Simulation summary

At the rev-vdW-DF2 level, Hf6Al3CN2 [C2/m] (remark: doubtful: it includes the strain energy of another functional's geometry) shows a ΔE_mix vs. R3̄m Hf₂AlN and R3̄m Hf₂AlC of -20.36 meV/atom.